Relaxed structures from a DFT study of Cd on Si's site at the perfect 60° dislocation in Si (Fd-3m)

They can include metastable forms and reference structures, such as a clean host or a free molecule. Learned potentials proposed many of the starting structures, and made any amorphous part.

The defect in the dipole's cell (CdSi575), relaxed in r2SCAN:
576
Lattice="18.2425 -18.9558 -1.0481 21.6862 18.9558 0.6063 0 0 15.3992" pbc="T T T"
Si 23.828 -0.412 -0.177
Si 25.966 0.438 -0.191
Si 17.628 -2.76 -0.06
Si 19.821 -16.202 0.004
Si 22.107 -15.403 0.019
Si 15.477 -3.594 0.005
Si 22.106 -3.561 -0.03
Si 24.318 -2.746 -0.01
Si 15.48 -15.432 0.06
Si 15.636 -13.081 0.13
Si 22.273 -13.034 0.069
Si 17.841 -12.25 0.085
Si 24.547 -12.271 0.113
Si 17.888 -9.89 0.104
Si 24.59 -9.876 0.11
Si 20.099 -9.086 0.081
Si 13.498 -6.831 0.141
Si 20.047 -6.723 0.05
Si 26.841 -6.651 0.125
Si 15.64 -5.948 0.084
Si 22.259 -5.927 0.051
Si 29.095 -3.306 0.143
Si 11.297 -3.175 0.139
Si 13.54 -9.149 0.17
Si 26.846 -9.076 0.172
Si 29.093 -5.759 0.19
Si 11.341 -9.88 0.336
Si 31.536 -2.632 0.35
Si 10.895 -0.926 0.328
Si 32.229 -0.323 0.443
Si 9.124 -6.14 0.474
Si 38.793 -0.428 0.505
Si 34.503 0.402 0.511
Si 6.907 -6.784 0.596
Si 9.142 -3.854 0.585
Si 4.996 -2.739 0.748
Si 34.947 2.736 0.724
Si 30.794 3.841 0.892
Si 33.024 6.77 0.873
Si 5.44 -0.405 0.963
Si 7.713 0.316 1.035
Si 1.143 0.411 0.967
Si 30.81 6.127 0.996
Si 8.404 2.624 1.133
Si 28.597 9.866 1.131
Si 29.047 0.913 1.15
Si 28.64 3.161 1.337
Si 10.846 3.295 1.345
Si 10.847 5.748 1.301
Si 26.441 6.812 1.332
Si 13.087 9.067 1.322
Si 26.395 9.13 1.296
Si 22.202 9.893 1.285
Si 24.303 13.079 1.331
Si 24.3 5.925 1.395
Si 13.101 6.64 1.369
Cd 19.811 9.044 1.427
Si 15.341 9.868 1.39
Si 22.096 12.23 1.369
Si 15.384 12.262 1.374
Si 17.657 13.021 1.408
Si 24.465 15.426 1.407
Si 15.623 2.726 1.505
Si 17.836 3.549 1.53
Si 24.466 3.572 1.478
Si 17.699 5.924 1.459
Si 19.97 6.536 1.503
Si 17.826 15.389 1.458
Si 20.114 16.184 1.468
Si 22.317 2.731 1.553
Si 13.977 -0.453 1.675
Si 20.541 -0.413 1.733
Si 16.12 0.387 1.668
Si 22.725 0.393 1.741
Si 27.187 -0.297 1.758
Si 18.756 -15.4 1.94
Si 18.756 -3.567 1.881
Si 25.546 -3.503 1.947
Si 14.377 -2.805 1.924
Si 20.942 -2.762 1.873
Si 16.52 -16.238 1.963
Si 18.928 -13.039 1.998
Si 21.167 -12.238 1.995
Si 21.217 -9.87 2.005
Si 16.794 -9.097 2.033
Si 23.454 -9.081 2.025
Si 16.736 -6.743 2.009
Si 23.418 -6.701 1.988
Si 18.921 -5.928 1.967
Si 25.654 -5.887 2.027
Si 12.362 -3.904 2.043
Si 27.786 -2.61 2.003
Si 14.576 -12.261 2.062
Si 14.611 -9.924 2.091
Si 27.969 -9.922 2.116
Si 30.224 -6.62 2.141
Si 12.433 -6.187 2.117
Si 32.513 -5.879 2.248
Si 10.236 -9.161 2.297
Si 32.636 -3.493 2.282
Si 34.983 -2.758 2.344
Si 31.17 0.713 2.264
Si 10.226 -6.861 2.36
Si 35.499 -0.428 2.431
Si 37.77 0.38 2.448
Si 5.853 -5.967 2.541
Si 8.121 -2.951 2.544
Si 5.933 -3.639 2.642
Si 33.955 3.617 2.665
Si 10.846 -0.896 2.774
Si 31.752 2.937 2.758
Si 34.056 5.946 2.77
Si 2.187 -0.404 2.891
Si 4.476 0.403 2.931
Si 8.567 -0.668 2.955
Si 4.952 2.741 2.991
Si 29.716 6.827 2.97
Si 29.697 9.129 3.028
Si 7.299 3.465 3.059
Si 7.42 5.856 3.094
Si 27.551 6.044 3.24
Si 9.709 6.598 3.202
Si 11.955 9.902 3.23
Si 25.299 9.925 3.213
Si 25.328 12.253 3.246
Si 12.15 2.626 3.326
Si 14.289 5.88 3.317
Si 23.192 6.71 3.318
Si 23.115 9.066 3.271
Si 18.742 12.222 3.344
Si 20.996 13.001 3.312
Si 25.561 2.79 3.422
Si 14.398 3.495 3.394
Si 27.647 3.72 3.37
Si 21.032 5.821 3.426
Si 16.523 6.7 3.364
Si 16.409 9.084 3.371
Si 18.592 9.876 3.438
Si 21.184 15.369 3.376
Si 23.427 16.212 3.361
Si 12.691 0.307 3.504
Si 18.996 2.744 3.477
Si 21.208 3.486 3.498
Si 17.222 -0.426 3.637
Si 19.387 0.395 3.631
Si 23.932 -0.4 3.691
Si 26.097 0.483 3.688
Si 22.109 -3.556 3.819
Si 17.635 -2.769 3.798
Si 24.328 -2.746 3.842
Si 19.821 -16.199 3.854
Si 15.466 -15.432 3.895
Si 22.103 -15.396 3.868
Si 22.271 -13.03 3.918
Si 17.84 -12.252 3.931
Si 20.099 -9.085 3.928
Si 20.048 -6.72 3.897
Si 15.638 -5.956 3.939
Si 22.262 -5.923 3.899
Si 15.485 -3.601 3.85
Si 11.219 -2.997 3.852
Si 15.63 -13.077 3.967
Si 24.544 -12.267 3.96
Si 17.888 -9.891 3.951
Si 24.589 -9.875 3.959
Si 13.542 -9.182 4.047
Si 26.844 -9.077 4.021
Si 13.509 -6.871 4.045
Si 26.836 -6.653 3.975
Si 29.086 -5.763 4.036
Si 29.079 -3.313 3.985
Si 11.335 -9.903 4.19
Si 31.502 -2.638 4.188
Si 32.058 -0.303 4.204
Si 9.131 -6.095 4.311
Si 34.402 0.412 4.318
Si 6.915 -6.757 4.436
Si 9.134 -3.797 4.408
Si 38.806 -0.435 4.357
Si 5.01 -2.75 4.615
Si 34.923 2.737 4.555
Si 33.013 6.745 4.729
Si 1.133 0.415 4.81
Si 30.801 3.783 4.766
Si 5.533 -0.425 4.853
Si 30.8 6.081 4.858
Si 7.877 0.289 4.973
Si 8.432 2.625 4.994
Si 28.597 9.892 4.972
Si 26.427 6.853 5.129
Si 26.389 9.163 5.12
Si 10.856 3.297 5.204
Si 10.845 5.746 5.157
Si 24.298 5.936 5.242
Si 13.092 6.636 5.222
Si 13.044 9.06 5.196
Si 22.018 9.869 5.202
Si 22.087 12.23 5.233
Si 15.38 12.253 5.232
Si 24.297 13.058 5.199
Si 28.718 2.98 5.324
Si 24.453 3.58 5.335
Si 17.672 5.907 5.301
Si 19.886 6.699 5.301
Si 19.799 9.07 5.271
Si 15.28 9.859 5.268
Si 17.652 13.034 5.264
Si 17.826 15.396 5.317
Si 24.468 15.413 5.273
Si 20.115 16.179 5.312
Si 15.613 2.725 5.352
Si 22.321 2.706 5.424
Si 17.829 3.538 5.379
Si 13.844 -0.502 5.499
Si 16.011 0.376 5.504
Si 20.554 -0.419 5.566
Si 22.73 0.377 5.574
Si 18.76 -3.574 5.736
Si 20.943 -2.766 5.724
Si 27.247 -0.324 5.682
Si 16.506 -16.233 5.805
Si 18.749 -15.403 5.789
Si 18.924 -13.042 5.848
Si 21.164 -12.242 5.846
Si 23.413 -6.707 5.839
Si 18.928 -5.932 5.818
Si 12.289 -3.737 5.807
Si 25.54 -3.513 5.802
Si 14.377 -2.81 5.762
Si 14.594 -12.274 5.916
Si 14.63 -9.949 5.948
Si 21.213 -9.873 5.856
Si 16.801 -9.095 5.883
Si 23.45 -9.086 5.875
Si 16.744 -6.741 5.86
Si 12.384 -6.062 5.933
Si 25.648 -5.895 5.879
Si 27.786 -2.641 5.862
Si 27.955 -9.919 5.975
Si 30.221 -6.613 5.992
Si 10.237 -9.143 6.135
Si 32.51 -5.867 6.095
Si 32.634 -3.475 6.124
Si 10.217 -6.841 6.199
Si 34.979 -2.743 6.19
Si 35.458 -0.408 6.244
Si 31.371 0.657 6.219
Si 37.75 0.384 6.277
Si 5.877 -5.959 6.399
Si 8.184 -2.95 6.417
Si 29.093 0.88 6.404
Si 5.98 -3.629 6.506
Si 33.999 3.63 6.525
Si 31.815 2.938 6.629
Si 34.073 5.954 6.622
Si 2.167 -0.397 6.722
Si 4.437 0.416 6.742
Si 4.95 2.747 6.833
Si 29.708 6.848 6.809
Si 8.769 -0.725 6.913
Si 7.297 3.479 6.9
Si 7.416 5.865 6.941
Si 29.697 9.147 6.867
Si 27.577 3.889 7.134
Si 27.503 6.171 7.058
Si 9.705 6.603 7.053
Si 23.128 9.082 7.122
Si 11.934 9.907 7.094
Si 25.316 9.908 7.072
Si 25.356 12.246 7.103
Si 12.153 2.594 7.186
Si 14.394 3.485 7.247
Si 14.281 5.87 7.169
Si 21.012 5.91 7.231
Si 16.515 6.687 7.211
Si 23.196 6.728 7.167
Si 16.468 9.069 7.174
Si 18.711 9.848 7.199
Si 18.762 12.221 7.178
Si 21.002 13.021 7.169
Si 21.178 15.382 7.229
Si 23.415 16.221 7.206
Si 18.999 2.746 7.324
Si 25.566 2.79 7.26
Si 21.186 3.548 7.316
Si 12.754 0.28 7.427
Si 17.222 -0.419 7.451
Si 23.831 -0.42 7.537
Si 19.399 0.398 7.462
Si 25.964 0.439 7.512
Si 17.626 -2.761 7.641
Si 19.82 -16.202 7.704
Si 22.106 -15.403 7.718
Si 15.476 -3.597 7.705
Si 22.106 -3.563 7.671
Si 24.318 -2.752 7.696
Si 15.481 -15.43 7.758
Si 15.636 -13.079 7.828
Si 22.271 -13.035 7.769
Si 24.545 -12.272 7.813
Si 17.841 -12.25 7.783
Si 17.887 -9.89 7.803
Si 24.582 -9.877 7.813
Si 20.098 -9.086 7.781
Si 13.497 -6.831 7.839
Si 20.046 -6.724 7.751
Si 26.838 -6.652 7.826
Si 15.639 -5.949 7.783
Si 22.257 -5.928 7.752
Si 29.092 -3.305 7.842
Si 11.298 -3.177 7.839
Si 13.542 -9.149 7.865
Si 26.833 -9.077 7.876
Si 29.089 -5.757 7.89
Si 11.344 -9.88 8.03
Si 31.532 -2.628 8.048
Si 10.893 -0.929 8.028
Si 32.228 -0.32 8.141
Si 9.126 -6.141 8.174
Si 38.793 -0.425 8.203
Si 34.499 0.416 8.205
Si 6.911 -6.784 8.293
Si 9.143 -3.856 8.283
Si 4.989 -2.747 8.449
Si 34.946 2.746 8.42
Si 30.797 3.841 8.589
Si 33.026 6.771 8.571
Si 5.434 -0.411 8.663
Si 7.709 0.311 8.735
Si 1.144 0.411 8.666
Si 30.812 6.126 8.694
Si 29.049 0.911 8.849
Si 8.4 2.62 8.833
Si 28.594 9.866 8.828
Si 28.645 3.159 9.036
Si 10.843 3.29 9.046
Si 10.841 5.744 9.002
Si 26.437 6.817 9.033
Si 13.081 9.062 9.026
Si 26.394 9.135 8.991
Si 24.299 13.066 9.038
Si 17.678 5.915 9.148
Si 24.294 5.935 9.094
Si 13.094 6.635 9.071
Si 19.832 9.074 9.114
Si 15.339 9.862 9.091
Si 22.044 9.875 9.061
Si 22.092 12.235 9.084
Si 15.387 12.258 9.075
Si 17.663 13.023 9.105
Si 24.456 15.418 9.11
Si 15.626 2.728 9.204
Si 17.835 3.549 9.227
Si 24.462 3.582 9.176
Si 19.891 6.709 9.152
Si 17.827 15.395 9.157
Si 20.115 16.189 9.166
Si 22.312 2.746 9.257
Si 13.977 -0.455 9.375
Si 20.541 -0.414 9.435
Si 16.116 0.39 9.368
Si 22.719 0.402 9.445
Si 27.189 -0.298 9.457
Si 18.756 -15.398 9.64
Si 18.755 -3.568 9.582
Si 25.547 -3.509 9.649
Si 14.377 -2.805 9.624
Si 20.94 -2.762 9.573
Si 16.519 -16.234 9.662
Si 18.927 -13.038 9.698
Si 21.166 -12.238 9.695
Si 21.214 -9.871 9.707
Si 16.793 -9.097 9.733
Si 23.45 -9.082 9.727
Si 16.735 -6.744 9.709
Si 23.417 -6.702 9.689
Si 18.92 -5.928 9.667
Si 25.653 -5.891 9.728
Si 12.364 -3.905 9.743
Si 27.785 -2.611 9.704
Si 14.575 -12.261 9.761
Si 14.609 -9.924 9.79
Si 27.965 -9.923 9.814
Si 30.223 -6.618 9.837
Si 12.435 -6.187 9.817
Si 32.512 -5.875 9.943
Si 10.247 -9.161 9.991
Si 32.633 -3.487 9.978
Si 34.975 -2.734 10.028
Si 31.17 0.714 9.964
Si 10.23 -6.861 10.059
Si 35.495 -0.411 10.122
Si 37.769 0.386 10.146
Si 5.865 -5.962 10.241
Si 8.126 -2.949 10.243
Si 5.939 -3.636 10.342
Si 33.955 3.619 10.365
Si 10.847 -0.894 10.473
Si 31.753 2.938 10.458
Si 34.055 5.948 10.47
Si 2.189 -0.397 10.591
Si 4.477 0.406 10.631
Si 8.569 -0.667 10.655
Si 4.952 2.743 10.691
Si 29.72 6.826 10.667
Si 29.713 9.129 10.715
Si 7.299 3.465 10.759
Si 7.419 5.856 10.795
Si 27.555 6.043 10.935
Si 9.709 6.598 10.903
Si 11.95 9.903 10.926
Si 25.313 9.935 10.91
Si 25.345 12.261 10.948
Si 12.153 2.628 11.026
Si 14.291 5.882 11.017
Si 23.192 6.728 11.019
Si 16.484 9.078 11.029
Si 23.139 9.083 10.98
Si 18.727 9.865 11.029
Si 18.771 12.237 11.032
Si 21.014 13.032 11.02
Si 25.565 2.79 11.115
Si 14.401 3.498 11.093
Si 27.651 3.719 11.066
Si 21.006 5.922 11.091
Si 16.526 6.697 11.062
Si 21.189 15.392 11.081
Si 23.433 16.221 11.064
Si 12.691 0.308 11.203
Si 18.997 2.751 11.174
Si 21.181 3.56 11.163
Si 17.224 -0.421 11.335
Si 19.388 0.403 11.331
Si 23.933 -0.403 11.384
Si 26.097 0.482 11.385
Si 22.109 -3.556 11.519
Si 17.635 -2.765 11.497
Si 24.328 -2.749 11.54
Si 19.821 -16.195 11.554
Si 15.465 -15.431 11.596
Si 22.103 -15.394 11.567
Si 22.271 -13.029 11.618
Si 17.839 -12.252 11.632
Si 20.096 -9.086 11.629
Si 20.047 -6.721 11.597
Si 15.639 -5.955 11.639
Si 22.26 -5.923 11.599
Si 15.488 -3.6 11.55
Si 11.222 -2.995 11.552
Si 15.629 -13.077 11.668
Si 24.544 -12.267 11.66
Si 17.885 -9.891 11.652
Si 24.589 -9.875 11.659
Si 13.543 -9.182 11.748
Si 26.845 -9.078 11.721
Si 13.511 -6.871 11.745
Si 26.838 -6.655 11.674
Si 29.087 -5.763 11.735
Si 29.08 -3.314 11.683
Si 11.337 -9.903 11.89
Si 31.502 -2.637 11.888
Si 32.059 -0.302 11.904
Si 9.139 -6.093 12.011
Si 34.402 0.413 12.019
Si 6.926 -6.755 12.134
Si 9.138 -3.795 12.108
Si 38.805 -0.425 12.057
Si 5.016 -2.745 12.315
Si 34.922 2.737 12.256
Si 33.014 6.744 12.431
Si 1.133 0.421 12.51
Si 30.803 3.783 12.466
Si 5.536 -0.42 12.553
Si 30.801 6.082 12.557
Si 7.881 0.292 12.672
Si 8.435 2.628 12.694
Si 28.629 9.892 12.659
Si 26.434 6.853 12.822
Si 26.434 9.164 12.79
Si 10.861 3.302 12.904
Si 10.854 5.752 12.857
Si 24.306 5.933 12.932
Si 13.106 6.643 12.923
Si 13.079 9.068 12.868
Si 15.331 9.87 12.936
Si 22.057 9.882 12.912
Si 22.1 12.242 12.937
Si 15.387 12.265 12.922
Si 17.647 13.073 12.93
Si 24.311 13.066 12.898
Si 28.719 2.98 13.022
Si 24.457 3.578 13.026
Si 17.682 5.918 13.002
Si 19.892 6.722 13.02
Si 19.835 9.094 12.96
Si 17.822 15.423 12.988
Si 24.474 15.42 12.975
Si 20.115 16.193 13.012
Si 15.619 2.731 13.051
Si 22.316 2.728 13.084
Si 17.834 3.549 13.079
Si 13.847 -0.498 13.198
Si 16.013 0.382 13.202
Si 20.554 -0.414 13.264
Si 22.726 0.391 13.25
Si 18.761 -3.571 13.434
Si 20.944 -2.762 13.423
Si 27.249 -0.325 13.38
Si 16.505 -16.234 13.506
Si 18.748 -15.403 13.489
Si 18.923 -13.042 13.549
Si 21.163 -12.242 13.546
Si 23.414 -6.706 13.538
Si 18.928 -5.93 13.518
Si 12.291 -3.736 13.507
Si 25.542 -3.514 13.5
Si 14.378 -2.808 13.462
Si 14.593 -12.275 13.618
Si 21.213 -9.873 13.556
Si 16.799 -9.095 13.584
Si 23.451 -9.086 13.575
Si 16.745 -6.741 13.56
Si 12.386 -6.061 13.634
Si 25.65 -5.895 13.578
Si 27.788 -2.642 13.562
Si 14.628 -9.949 13.651
Si 27.972 -9.917 13.666
Si 30.226 -6.612 13.687
Si 10.241 -9.144 13.839
Si 32.513 -5.866 13.791
Si 32.636 -3.475 13.821
Si 10.219 -6.841 13.9
Si 34.982 -2.749 13.884
Si 35.459 -0.414 13.943
Si 31.371 0.656 13.921
Si 37.749 0.385 13.979
Si 5.884 -5.955 14.096
Si 8.189 -2.947 14.116
Si 29.093 0.88 14.104
Si 5.985 -3.626 14.206
Si 33.999 3.625 14.229
Si 31.813 2.937 14.331
Si 34.073 5.951 14.325
Si 2.17 -0.391 14.421
Si 4.439 0.419 14.442
Si 4.952 2.749 14.533
Si 29.709 6.847 14.509
Si 8.771 -0.722 14.613
Si 7.3 3.481 14.6
Si 7.42 5.867 14.64
Si 29.702 9.147 14.567
Si 25.387 9.908 14.74
Si 27.576 3.889 14.831
Si 27.505 6.171 14.753
Si 9.71 6.606 14.751
Si 23.22 9.071 14.788
Si 11.959 9.908 14.777
Si 18.679 9.974 14.785
Si 25.365 12.245 14.802
Si 18.742 12.293 14.839
Si 12.159 2.601 14.885
Si 14.403 3.495 14.946
Si 14.304 5.886 14.872
Si 21.034 5.881 14.93
Si 16.545 6.713 14.917
Si 23.215 6.715 14.862
Si 16.488 9.099 14.866
Si 21.003 13.036 14.862
Si 21.181 15.393 14.926
Si 23.418 16.229 14.905
Si 19.004 2.755 15.024
Si 25.565 2.787 14.955
Si 21.205 3.527 14.995
Si 17.224 -0.416 15.149
Si 12.757 0.285 15.126
Si 19.402 0.403 15.161
